Calculated properties

According to r²SCAN, Ba₂GaPSe₂ (Pnma, orthorhombic) has a calculated lowest direct bandgap of 1.04 eV. At the PBEsol level, La₂TiO₅ (P2₁/c, monoclinic) shows a net spin moment of 0.00 Bohr magnetons per atom. At the PBEsol level, B2 CuBe shows an electrical resistivity at 300 K of 4.0 μΩ·cm. At the r²SCAN level, SrMg₂Ag₄ (I4/mmm, tetragonal) shows a formation enthalpy of -0.23 eV per atom.